DFT results

Calculations on Ag5Se2Cl (C2/m, monoclinic) with r2SCAN yield a hole effective mass (harmonic mean over directions) of 0.756 m0.